Within DFT-HSE06, Cd2Zn2SSe3 in Amm2 is found to have an enthalpy of formation of -0.81 eV atom⁻¹. Ti6InSn in Pm-3 was studied in r²SCAN+rVV10, where its enthalpy of formation equals -0.26 eV atom⁻¹. In experiments on RbO4Cl (Pnma), the formation enthalpy is -103.87 kcal/mol (298 K). Within DFT-r2SCAN, RbO4Cl in I-42m is found to have an enthalpy of formation of -0.72 eV atom⁻¹. Within r²SCAN+rVV10, CaInAlS4 in Cmcm is found to have an enthalpy of formation of -1.48 eV atom⁻¹. Within SCAN+rVV10, TiTaN in P4/mmm is found to have an enthalpy of formation of -1.27 eV atom⁻¹. Ca3S2Se in P-3m1 was studied in DFT-r2SCAN, where its enthalpy of formation equals -2.41 eV atom⁻¹. Al3N2P in Imm2 was studied in PET-OMat-S (machine-learned potential), where its enthalpy of formation equals -0.99 eV atom⁻¹. Within DFT-PBEsol, CdLu2SiO6 in R-3 is found to have an enthalpy of formation of -2.77 eV atom⁻¹.